First-principles data

Compound  Symmetry  Case  Functional  Remark  Result
Fe₃SnGe  R-3m  (10-11) surface, 17.0-Å-thick slab  PBEsol  -  density of states within about 0.2 eV of the Fermi level 0.686 states/eV per atom; spin polarisation near the Fermi level -2.20 %; largest spin moment on one atom 2.183 μB
FePdAl₂  P4/mmm  -  BEEF-vdW  -  density of states within about 0.2 eV of the Fermi level 0.259 states/eV per atom; mean Fermi velocity 5.276 10⁵ m/s
Au₅AgZn₄  P4/mmm  (110) surface, 6.4-Å-thick slab  LDA  -  density of states within about 0.2 eV of the Fermi level 0.311 states/eV per atom
Ca₂Ni₂Ge  -  slab model of the (100) surface, ca. 9 Å thick, in the ordered crystal's own setting, outermost Ca sites occupied by Sr  HSE06  doubtful  density of states within about 0.2 eV of the Fermi level 0.473 states/eV per atom
Mg₅Pd₄Ni  P4/mmm  (110) surface, 8.5-Å-thick slab  r²SCAN  doubtful  density of states within about 0.2 eV of the Fermi level 0.376 states/eV per atom
FeRhPdZn  F-43m  (110) surface, 4.2-Å-thick slab  PBEsol  -  density of states within about 0.2 eV of the Fermi level 0.753 states/eV per atom; spin polarisation near the Fermi level -54.73 %; largest spin moment on one atom 3.240 μB
PdAuAgIn  I-4m2  -  HSE06  -  density of states within about 0.2 eV of the Fermi level 0.301 states/eV per atom; mean Fermi velocity 12.02 10⁵ m/s
Ta₄WMo  -  slab model of the (110) surface, film thickness ~9 Å  r²SCAN  -  density of states within about 0.2 eV of the Fermi level 0.840 states/eV per atom
PtAg5  -  (10-10) film, about 13 Å thick ({11-20} on the underlying hexagonal axes), with Cu for the outermost Ag  HSE06  -  density of states within about 0.2 eV of the Fermi level 0.237 states/eV per atom
VCo₃Ga₂  P4/mmm  -  LDA  -  density of states within about 0.2 eV of the Fermi level 0.737 states/eV per atom
Ti5In4  -  (110) film, about 7 Å thick, with Al for the outermost In  PBEsol  -  density of states within about 0.2 eV of the Fermi level 1.373 states/eV per atom; spin polarisation near the Fermi level 2.56 %; largest spin moment on one atom 0.316 μB
Pd₄P  I4₁/a  -  mBEEF  -  density of states within about 0.2 eV of the Fermi level 0.397 states/eV per atom